Calculated properties

| Compound | Symmetry | Theory | Remark | Result | experiment |
|---|---|---|---|---|---|
| Ce3Pd3Bi4 | I-43d | SCAN | - | Ce spin magnetic moment m$_{s}$ 0.00 Bohr magnetons | - |
| filled skutterudite CeRu4P12 | - | r²SCAN-L | - | Ce spin magnetic moment m$_{s}$ 0.00 Bohr magnetons | - |
| skutterudite CeFe4P12 | - | OFR2 | - | Ce spin magnetic moment m$_{s}$ 0.00 Bohr magnetons | - |
| cubic Laves phase CePt$_{2}$ | - | rVV10 | - | Ce spin magnetic moment m$_{s}$ 0.00 Bohr magnetons | - |
| Ce1 P2 S7 Tl2 | P2$_{1}$/c | r²SCAN | - | Ce spin magnetic moment m$_{s}$ 0.98 Bohr magnetons | - |
| tetragonal CeC2 | I4/mmm | B3LYP | - | Ce spin magnetic moment m$_{s}$ 0.95 Bohr magnetons | ordered moment = 1.74 μB (tetragonal, for Ce, 4.2 K) |
| Ce1 Sn3 | Pm-3m | r²SCAN0 | - | Ce spin magnetic moment m$_{s}$ 1.01 Bohr magnetons | - |
| Ce1 Cl1 Mo1 O4 | Pc | B3LYP | - | Ce spin magnetic moment m$_{s}$ 0.95 Bohr magnetons; Mo spin magnetic moment m$_{s}$ 0.00 Bohr magnetons | - |
| Ce1 In5 Rh1 | P4/mmm | AM05 | - | Ce spin magnetic moment m$_{s}$ 0.57 Bohr magnetons | ordered moment = 0.8 μB (for Ce, incommensurate helix, moments in a-b plane) |
| CeSi | Pnma | vdW-DF2 | - | Ce spin magnetic moment m$_{s}$ 1.01 Bohr magnetons | - |
| Al3 Ce1 Ni2 | P6/mmm | revTPSS | - | Ce spin magnetic moment m$_{s}$ 0.00 Bohr magnetons | - |
| Ce7Ni3 | P63mc | LDA | it relaxed far from the starting structure | Ce spin magnetic moment m$_{s}$ 0.00 Bohr magnetons | - |
| C15 Laves phase CeIr$_{2}$ | - | B3LYP | - | Ce spin magnetic moment m$_{s}$ 1.01 Bohr magnetons | - |
| CeOs4P12 | Im-3 | vdW-DF3-opt2 | - | Ce spin magnetic moment m$_{s}$ 0.00 Bohr magnetons | - |
| CeCu2Si2 | I4/mmm | rev-vdW-DF2 | - | Ce spin magnetic moment m$_{s}$ 0.46 Bohr magnetons | ordered moment = 0.1 μB (for Ce, spin-density wave, stoichiometric, approximate, neutron scattering) |
| CePO4 | P21/c | HSE06+D3 | - | Ce spin magnetic moment m$_{s}$ 0.95 Bohr magnetons | - |